Computed values

At the transition-state theory on optB88-vdW//r2SCAN+rVV10 level, the reaction HfCpCl3 → Hf(C5H5)Cl2* + Cl* (HfCpCl3 = trichloro(cyclopentadienyl)hafnium) on clean Mo(110) (supercell area 1.12 nm², p_gas = 10 Pa) (remark: r2SCAN+rVV10 missed its lab check on sticking probabilities; an upper limit; no saddle was found; the adsorbed molecule has a nearly broken bond) shows a log10 of the net rate per site in s⁻¹, ignoring competing reactions (150 °C) of 4.1, a log10 of the net rate per site in s⁻¹, ignoring competing reactions (250 °C) of 4.1, a log10 of the net rate per site in s⁻¹, ignoring competing reactions (350 °C) of 4.1 and a log10 of the net rate per site in s⁻¹, ignoring competing reactions (450 °C) of 4.0.